With DFT-r2SCAN, we obtain for In16ZnAg5Ni8 (P3m1) a volume of 18.6 Å³/atom. Calculations on Mo9Hf7Si8(110) surface (Pm) with DFT-r2SCAN yield a surface energy of 2.22 J/m2. Calculations on Ge3As2Te6 (C2/m) with rev-vdW-DF2 yield a formation energy of -0.03 eV/atom. Calculations on SrAl2ThO6 (Cmcm) with DFT-r2SCAN yield a magnetic moment of 0.00 μB/atom.